Calculated properties

V6PdGe [Pm-3] was studied in DFT-r2SCAN, where its real part of the relative permittivity at 633 nm equals -4.7.